First-principles data

Q: What does scalar-relativistic r2SCAN give for the Li–Tc pair (neutral atoms, isolated) (lowest electronic state found, spin-unrestricted)?
A: The S² expectation value at an internuclear distance of 0.35 Å is 2.00, the S² expectation value at an internuclear distance of 0.4 Å is 2.00, the S² expectation value at an internuclear distance of 0.45 Å is 2.01, the S² expectation value at an internuclear distance of 0.5 Å is 2.02, the S² expectation value at an internuclear distance of 0.6 Å is 2.02 and the S² expectation value at an internuclear distance of 0.7 Å is 2.02.

Task: estimate the scalar-relativistic r2SCAN result for an isolated pair of neutral Ga and Re atoms (lowest electronic state found, spin-unrestricted).
Answer: S² expectation value at an internuclear distance of 0.35 Å 0.00, S² expectation value at an internuclear distance of 0.4 Å 0.00, S² expectation value at an internuclear distance of 0.45 Å 0.00, S² expectation value at an internuclear distance of 0.5 Å 0.00, S² expectation value at an internuclear distance of 0.6 Å 0.00 and S² expectation value at an internuclear distance of 0.7 Å 0.00

Task: estimate the scalar-relativistic r2SCAN result for the Zr–Bi pair (neutral atoms, isolated) (lowest electronic state found, spin-unrestricted).
Answer: S² expectation value at an internuclear distance of 0.8 Å 0.75, S² expectation value at an internuclear distance of 0.9 Å 0.75, S² expectation value at an internuclear distance of 1 Å 0.75, S² expectation value at an internuclear distance of 1.1 Å 0.75, S² expectation value at an internuclear distance of 1.2 Å 1.15 and S² expectation value at an internuclear distance of 1.3 Å 3.76

Task: estimate the scalar-relativistic r2SCAN result for the Ni–Sr pair (neutral atoms, isolated) (lowest electronic state found, spin-unrestricted).
Answer: S² expectation value at an internuclear distance of 1.2 Å 0.00, S² expectation value at an internuclear distance of 1.3 Å 0.00, S² expectation value at an internuclear distance of 1.4 Å 0.00, S² expectation value at an internuclear distance of 1.5 Å 0.00, S² expectation value at an internuclear distance of 1.6 Å 0.00 and S² expectation value at an internuclear distance of 1.8 Å 0.00

Task: estimate the scalar-relativistic r2SCAN result for the H–As pair (neutral atoms, isolated) (lowest electronic state found, spin-unrestricted).
Answer: S² expectation value at an internuclear distance of 0.25 Å 2.01, S² expectation value at an internuclear distance of 0.3 Å 2.01, S² expectation value at an internuclear distance of 0.35 Å 2.01, S² expectation value at an internuclear distance of 0.4 Å 2.01, S² expectation value at an internuclear distance of 0.45 Å 2.01 and S² expectation value at an internuclear distance of 0.5 Å 2.01

Q: What does scalar-relativistic r2SCAN give for an isolated pair of neutral Br and Mo atoms (lowest electronic state found, spin-unrestricted)?
A: The S² expectation value at an internuclear distance of 0.3 Å is 4.75, the S² expectation value at an internuclear distance of 0.35 Å is 0.76, the S² expectation value at an internuclear distance of 0.4 Å is 0.76, the S² expectation value at an internuclear distance of 0.45 Å is 0.76, the S² expectation value at an internuclear distance of 0.5 Å is 3.75 and the S² expectation value at an internuclear distance of 0.6 Å is 0.76.

Q: What does scalar-relativistic r2SCAN give for the Ge–Cs pair (neutral atoms, isolated) (lowest electronic state found, spin-unrestricted)?
A: The S² expectation value at an internuclear distance of 0.7 Å is 3.77, the S² expectation value at an internuclear distance of 0.8 Å is 0.77, the S² expectation value at an internuclear distance of 0.9 Å is 0.76, the S² expectation value at an internuclear distance of 1 Å is 0.76, the S² expectation value at an internuclear distance of 1.1 Å is 0.76 and the S² expectation value at an internuclear distance of 1.2 Å is 0.76.

Task: estimate the scalar-relativistic r2SCAN result for the Xe–La pair (neutral atoms, isolated) (lowest electronic state found, spin-unrestricted).
Answer: S² expectation value at an internuclear distance of 0.35 Å 0.76, S² expectation value at an internuclear distance of 0.4 Å 0.75, S² expectation value at an internuclear distance of 0.45 Å 0.75, S² expectation value at an internuclear distance of 0.5 Å 0.75, S² expectation value at an internuclear distance of 0.6 Å 0.75 and S² expectation value at an internuclear distance of 0.7 Å 1.76

Task: estimate the scalar-relativistic r2SCAN result for an isolated pair of neutral Sb and Lu atoms (lowest electronic state found, spin-unrestricted).
Answer: S² expectation value at an internuclear distance of 0.9 Å 2.01, S² expectation value at an internuclear distance of 1 Å 2.01, S² expectation value at an internuclear distance of 1.1 Å 2.01, S² expectation value at an internuclear distance of 1.2 Å 2.01, S² expectation value at an internuclear distance of 1.3 Å 2.01 and S² expectation value at an internuclear distance of 1.4 Å 2.01

Q: What does scalar-relativistic r2SCAN give for an isolated pair of neutral Na and Zr atoms (lowest electronic state found, spin-unrestricted)?
A: The S² expectation value at an internuclear distance of 0.5 Å is 0.76, the S² expectation value at an internuclear distance of 0.6 Å is 0.75, the S² expectation value at an internuclear distance of 0.7 Å is 0.75, the S² expectation value at an internuclear distance of 0.8 Å is 0.78, the S² expectation value at an internuclear distance of 0.9 Å is 0.79 and the S² expectation value at an internuclear distance of 1 Å is 0.79.

Task: estimate the scalar-relativistic r2SCAN result for an isolated pair of neutral Si and Cd atoms (lowest electronic state found, spin-unrestricted).
Answer: S² expectation value at an internuclear distance of 0.2 Å 2.01, S² expectation value at an internuclear distance of 0.25 Å 2.01, S² expectation value at an internuclear distance of 0.3 Å 2.01, S² expectation value at an internuclear distance of 0.35 Å 0.00, S² expectation value at an internuclear distance of 0.4 Å 0.00 and S² expectation value at an internuclear distance of 0.45 Å 0.00

Task: estimate the scalar-relativistic r2SCAN result for the N–Ne pair (neutral atoms, isolated) (lowest electronic state found, spin-unrestricted).
Answer: S² expectation value at an internuclear distance of 0.7 Å 0.82, S² expectation value at an internuclear distance of 0.8 Å 0.76, S² expectation value at an internuclear distance of 0.9 Å 0.76, S² expectation value at an internuclear distance of 1 Å 0.76, S² expectation value at an internuclear distance of 1.1 Å 0.76 and S² expectation value at an internuclear distance of 1.2 Å 0.76

Q: What does scalar-relativistic r2SCAN give for the K–Co pair (neutral atoms, isolated) (lowest electronic state found, spin-unrestricted)?
A: The S² expectation value at an internuclear distance of 0.5 Å is 2.01, the S² expectation value at an internuclear distance of 0.6 Å is 0.00, the S² expectation value at an internuclear distance of 0.7 Å is 0.00, the S² expectation value at an internuclear distance of 0.8 Å is 0.00, the S² expectation value at an internuclear distance of 0.9 Å is 0.00 and the S² expectation value at an internuclear distance of 1 Å is 0.00.

Task: estimate the scalar-relativistic r2SCAN result for the Fe–Cs pair (neutral atoms, isolated) (lowest electronic state found, spin-unrestricted).
Answer: S² expectation value at an internuclear distance of 0.3 Å 0.75, S² expectation value at an internuclear distance of 0.35 Å 3.76, S² expectation value at an internuclear distance of 0.4 Å 0.75, S² expectation value at an internuclear distance of 0.45 Å 0.75, S² expectation value at an internuclear distance of 0.5 Å 0.76 and S² expectation value at an internuclear distance of 0.6 Å 0.76

Task: estimate the scalar-relativistic r2SCAN result for the Li–Al pair (neutral atoms, isolated) (lowest electronic state found, spin-unrestricted).
Answer: S² expectation value at an internuclear distance of 0.25 Å 2.02, S² expectation value at an internuclear distance of 0.3 Å 2.05, S² expectation value at an internuclear distance of 0.35 Å 2.14, S² expectation value at an internuclear distance of 0.4 Å 2.10, S² expectation value at an internuclear distance of 0.45 Å 2.08 and S² expectation value at an internuclear distance of 0.5 Å 2.08

Task: estimate the scalar-relativistic r2SCAN result for the Cd–Ta pair (neutral atoms, isolated) (lowest electronic state found, spin-unrestricted).
Answer: S² expectation value at an internuclear distance of 1.5 Å 8.76, S² expectation value at an internuclear distance of 1.6 Å 8.76, S² expectation value at an internuclear distance of 1.8 Å 8.76, S² expectation value at an internuclear distance of 2 Å 8.76, S² expectation value at an internuclear distance of 2.2 Å 8.76 and S² expectation value at an internuclear distance of 2.4 Å 8.76

Task: estimate the scalar-relativistic r2SCAN result for an isolated pair of neutral Ga atoms (lowest electronic state found, spin-unrestricted).
Answer: S² expectation value at an internuclear distance of 2 Å 2.01 and S² expectation value at an internuclear distance of 2.2 Å 2.01

Q: What does scalar-relativistic r2SCAN give for the F–Mg pair (neutral atoms, isolated) (lowest electronic state found, spin-unrestricted)?
A: The S² expectation value at an internuclear distance of 1.5 Å is 0.75.

Task: estimate the scalar-relativistic r2SCAN result for an isolated pair of neutral Os and Au atoms (lowest electronic state found, spin-unrestricted).
Answer: S² expectation value at an internuclear distance of 1 Å 3.76, S² expectation value at an internuclear distance of 1.1 Å 3.76, S² expectation value at an internuclear distance of 1.2 Å 3.76, S² expectation value at an internuclear distance of 1.3 Å 0.76, S² expectation value at an internuclear distance of 1.4 Å 0.76 and S² expectation value at an internuclear distance of 1.5 Å 3.76

Q: What does scalar-relativistic r2SCAN give for the B–Au pair (neutral atoms, isolated) (lowest electronic state found, spin-unrestricted)?
A: The S² expectation value at an internuclear distance of 0.2 Å is 2.01, the S² expectation value at an internuclear distance of 0.25 Å is 2.01, the S² expectation value at an internuclear distance of 0.3 Å is 2.01, the S² expectation value at an internuclear distance of 0.35 Å is 2.02, the S² expectation value at an internuclear distance of 0.4 Å is 2.02 and the S² expectation value at an internuclear distance of 0.45 Å is 2.02.

Task: estimate the scalar-relativistic r2SCAN result for an isolated pair of neutral B and Mo atoms (lowest electronic state found, spin-unrestricted).
Answer: S² expectation value at an internuclear distance of 0.9 Å 3.79, S² expectation value at an internuclear distance of 1 Å 3.78, S² expectation value at an internuclear distance of 1.1 Å 3.79, S² expectation value at an internuclear distance of 1.2 Å 3.80, S² expectation value at an internuclear distance of 1.3 Å 0.83 and S² expectation value at an internuclear distance of 1.4 Å 0.90

Task: estimate the scalar-relativistic r2SCAN result for the N–V pair (neutral atoms, isolated) (lowest electronic state found, spin-unrestricted).
Answer: S² expectation value at an internuclear distance of 0.1 Å 0.00, S² expectation value at an internuclear distance of 0.125 Å 0.00, S² expectation value at an internuclear distance of 0.15 Å 0.00, S² expectation value at an internuclear distance of 0.2 Å 0.00, S² expectation value at an internuclear distance of 0.25 Å 0.00 and S² expectation value at an internuclear distance of 0.3 Å 0.00

Task: estimate the scalar-relativistic r2SCAN result for the Sr–Ag pair (neutral atoms, isolated) (lowest electronic state found, spin-unrestricted).
Answer: S² expectation value at an internuclear distance of 0.3 Å 3.75, S² expectation value at an internuclear distance of 0.35 Å 0.77, S² expectation value at an internuclear distance of 0.4 Å 1.23, S² expectation value at an internuclear distance of 0.45 Å 3.78, S² expectation value at an internuclear distance of 0.5 Å 0.76 and S² expectation value at an internuclear distance of 0.6 Å 3.76

Task: estimate the scalar-relativistic r2SCAN result for the Si–Re pair (neutral atoms, isolated) (lowest electronic state found, spin-unrestricted).
Answer: S² expectation value at an internuclear distance of 0.25 Å 0.75, S² expectation value at an internuclear distance of 0.3 Å 0.75, S² expectation value at an internuclear distance of 0.35 Å 0.76, S² expectation value at an internuclear distance of 0.4 Å 0.76, S² expectation value at an internuclear distance of 0.45 Å 0.75 and S² expectation value at an internuclear distance of 0.5 Å 0.76

Q: What does scalar-relativistic r2SCAN give for the Mg–As pair (neutral atoms, isolated) (lowest electronic state found, spin-unrestricted)?
A: The S² expectation value at an internuclear distance of 0.5 Å is 0.76, the S² expectation value at an internuclear distance of 0.6 Å is 0.76, the S² expectation value at an internuclear distance of 0.7 Å is 0.76, the S² expectation value at an internuclear distance of 0.8 Å is 0.76, the S² expectation value at an internuclear distance of 0.9 Å is 0.76 and the S² expectation value at an internuclear distance of 1 Å is 0.76.

Task: estimate the scalar-relativistic r2SCAN result for an isolated pair of neutral He and W atoms (lowest electronic state found, spin-unrestricted).
Answer: S² expectation value at an internuclear distance of 0.8 Å 2.23, S² expectation value at an internuclear distance of 0.9 Å 2.31, S² expectation value at an internuclear distance of 1 Å 6.03, S² expectation value at an internuclear distance of 1.1 Å 6.04, S² expectation value at an internuclear distance of 1.2 Å 6.05 and S² expectation value at an internuclear distance of 1.3 Å 6.06

Q: What does scalar-relativistic r2SCAN give for an isolated pair of neutral Zr and Cd atoms (lowest electronic state found, spin-unrestricted)?
A: The S² expectation value at an internuclear distance of 1.3 Å is 6.03, the S² expectation value at an internuclear distance of 1.4 Å is 6.03, the S² expectation value at an internuclear distance of 1.5 Å is 6.03, the S² expectation value at an internuclear distance of 1.6 Å is 6.01, the S² expectation value at an internuclear distance of 1.8 Å is 6.01 and the S² expectation value at an internuclear distance of 2 Å is 6.01.

Task: estimate the scalar-relativistic r2SCAN result for an isolated pair of neutral Ti and Au atoms (lowest electronic state found, spin-unrestricted).
Answer: S² expectation value at an internuclear distance of 0.3 Å 3.76, S² expectation value at an internuclear distance of 0.35 Å 3.76, S² expectation value at an internuclear distance of 0.4 Å 0.76, S² expectation value at an internuclear distance of 0.45 Å 0.75, S² expectation value at an internuclear distance of 0.5 Å 3.76 and S² expectation value at an internuclear distance of 0.6 Å 8.75

Q: What does scalar-relativistic r2SCAN give for the B–Ge pair (neutral atoms, isolated) (lowest electronic state found, spin-unrestricted)?
A: The S² expectation value at an internuclear distance of 0.35 Å is 0.75, the S² expectation value at an internuclear distance of 0.4 Å is 0.75, the S² expectation value at an internuclear distance of 0.45 Å is 0.75, the S² expectation value at an internuclear distance of 0.5 Å is 0.76, the S² expectation value at an internuclear distance of 0.6 Å is 0.76 and the S² expectation value at an internuclear distance of 0.7 Å is 0.76.

Q: What does scalar-relativistic r2SCAN give for the P–Ba pair (neutral atoms, isolated) (lowest electronic state found, spin-unrestricted)?
A: The S² expectation value at an internuclear distance of 0.6 Å is 0.76, the S² expectation value at an internuclear distance of 0.7 Å is 3.76, the S² expectation value at an internuclear distance of 0.8 Å is 3.76, the S² expectation value at an internuclear distance of 0.9 Å is 3.76, the S² expectation value at an internuclear distance of 1 Å is 3.76 and the S² expectation value at an internuclear distance of 1.1 Å is 0.75.

Q: What does scalar-relativistic r2SCAN give for the H–Ta pair (neutral atoms, isolated) (lowest electronic state found, spin-unrestricted)?
A: The S² expectation value at an internuclear distance of 0.07 Å is 12, the S² expectation value at an internuclear distance of 0.1 Å is 12, the S² expectation value at an internuclear distance of 0.125 Å is 12, the S² expectation value at an internuclear distance of 0.15 Å is 12, the S² expectation value at an internuclear distance of 0.2 Å is 12 and the S² expectation value at an internuclear distance of 0.25 Å is 12.

Task: estimate the scalar-relativistic r2SCAN result for the Ni–Kr pair (neutral atoms, isolated) (lowest electronic state found, spin-unrestricted).
Answer: S² expectation value at an internuclear distance of 0.25 Å 2.00, S² expectation value at an internuclear distance of 0.3 Å 0.00, S² expectation value at an internuclear distance of 0.35 Å 0.00, S² expectation value at an internuclear distance of 0.4 Å 0.00, S² expectation value at an internuclear distance of 0.45 Å 6.01 and S² expectation value at an internuclear distance of 0.5 Å 2.01